Simulation summary

According to PET-OMat-S (machine-learned potential), MoCoNi (#156) has a lowest optical phonon at the zone centre (negative if imaginary) of 103.9 cm⁻¹.
At the PET-OMat-S (machine-learned potential) level, W₃VSi₈ (#12) shows a lowest optical phonon at the zone centre (negative if imaginary) of 141.8 cm⁻¹.
At the PET-OMat-S (machine-learned potential) level, ordered W₀.₅Mo₀.₅ (#65) (-0.8% uniaxial strain along [001]) shows a lowest optical phonon at the zone centre (negative if imaginary) of 140.1 cm⁻¹.
At the MACE-MPA-0 (machine-learned potential) level, VWO₅ (#38) shows a lowest optical phonon at the zone centre (negative if imaginary) of -452.1 cm⁻¹.
According to EAM (force field), Ti₂AgCu (#99) (remark: doubtful: it relaxed to a cell whose proportions differ from the given one's by over 8%) has a lowest optical phonon at the zone centre (negative if imaginary) of 128.6 cm⁻¹.
At the LDA level, Al2Cu (P-3m1) (-1% biaxial strain in the (0001) plane) shows a lowest optical phonon at the zone centre (negative if imaginary) of 160.7 cm⁻¹.
At the GGA-PBE level, BeSO4 (I-4) (at 4 GPa) shows a lowest optical phonon at the zone centre (negative if imaginary) of 197.4 cm⁻¹ and a mean electronic relative permittivity of 2.502.
According to GGA-PBEsol, CaMgS2 (R-3m) (on the lattice of SrMgS2) has a lowest optical phonon at the zone centre (negative if imaginary) of 137.4 cm⁻¹.
According to PBE+D3(BJ), ordered In₀.₇₅Ga₀.₂₅Te₀.₂₅Se₀.₇₅ (#156) (at 1 GPa) has a lowest optical phonon at the zone centre (negative if imaginary) of 19.14 cm⁻¹.
According to LAK, Ca₂NF (calcium nitride fluoride) (#164) has a lowest optical phonon at the zone centre (negative if imaginary) of -36.57 cm⁻¹.
According to PET-MAD-S 1.6 (machine-learned potential), a two-dimensional (2D) nanosheet of ZrPI has a lowest optical phonon at the zone centre (negative if imaginary) of 82.43 cm⁻¹.
According to PET-MAD-S 1.6 (machine-learned potential), PbSiC2 (P3m1) has a lowest optical phonon at the zone centre (negative if imaginary) of 53.07 cm⁻¹.